the aqueous equilibrium [Sn(H2O)5]²⁺ + C2H8N2 ⇌ [Sn(C2H8N2)(H2O)2]²⁺ + 3 H2O (ligand, in any protonation state: ethylenediamine) was studied in PBE0-D3(BJ)/SMD//B3LYP-D4 with no outer waters (remark: the same calculation in ωB97M-V/SMD missed its lab check; the method's mean absolute error on like measurements is 8.8 log units), where its lg K for complex formation at 25 °C equals 16.5.
Within transition-state theory on ωB97M(2)//PBE0-D3(BJ), the gas-phase reaction TiCl3(OEt) → TiHCl3 + MeCHO (remark: not checked against measurements; the saddle lies below the separated products) is found to have a log10(k∞/s⁻¹) at 200 °C of -12.9, a log10(k∞/s⁻¹) at 300 °C of -8.2 and a log10(k∞/s⁻¹) at 400 °C of -5.0.
the reaction [Sb(OH)$_2$(H$_2$O)$_2$]⁺ ⇌ [Sb(OH)$_3$] + H$_2$O + H⁺ in aqueous solution was studied in ωB97M-V/SMD//B3LYP-D4 with 12 explicit outer waters plus a DLPNO-CCSD(T) correction found without them (remark: the same calculation in ωB97M-V/SMD missed its lab check; the method's mean absolute error on like measurements is 1.9 log units), where its negative base-10 logarithm of the acid dissociation constant at 25 °C equals 0.5.
the elementary step *PO → *O + *P on Rh(211) was studied in rev-vdW-DF2, where its d$_{TS}$(O-P), breaking bond equals 2.39 Å, its magnitude of the imaginary frequency at the transition state in the rigid-slab approximation equals 116 1/cm, its q$_{Bader}$(ads) at the TS equals -0.45 e and its ZPVE correction to the forward barrier height equals -0.02 eV.
CF$_3$CN⁺ → CF$_2$CN⁺ + F (gas phase) (parent molecule: trifluoroacetonitrile) was studied in ωB97M-V//ωB97X-D3(BJ) (remark: not checked against measurements), where its dissociation energy D_0 equals 0.91 eV.
Phosphorus on a tungsten site at a coherent twin boundary (CTB) on (112) in W (Im-3m, no. 229) was studied in DFT (r2SCAN), where its Bader charge of P at the site nearest the fault plane equals -0.94 e, its nearest-neighbour distance of P at the site closest to the fault plane equals 2.687 Å, its net atomic charge of P from Bader analysis, far from the fault equals -0.93 e, its P nearest-neighbour distance far from the fault plane equals 2.729 Å and its ΔV$_{rel}$ at a site remote from the fault plane equals -3.9 Å^3.
O trapped at a vacancy of Ti in TiAl (P4/mmm) (O next to 2 Al and 3 Ti, including the vacancy's formation, O taken from O2 gas, removed Ti referred to the pure element) was studied in DFT (r2SCAN) (remark: not checked against measurements; run without spin, though r2SCAN would give the crystal moments), where its E$_{sol}$ (no ZPE) equals -2.09 eV and its E$_{sol}$ (with ZPE) equals -2.07 eV.
The reaction GeH4(g) → GeH3* + H* (dissociative adsorption) at the two atoms of one dimer (bare Si and bare Si) on clean Si$_{0.75}$Ge$_{0.25}$(001)-(2×1) surface (2.41 nm² slab cell) was studied in transition-state theory on r2SCAN+rVV10 (remark: this method missed its lab check on barriers; one random arrangement of the alloy), where its log₁₀ of the first-order rate constant for reaction from the adsorbed state, in s⁻¹, at 800 °C equals 10.2 and its log₁₀ of the first-order rate constant for reaction from the adsorbed state, in s⁻¹, at 1000 °C equals 10.6.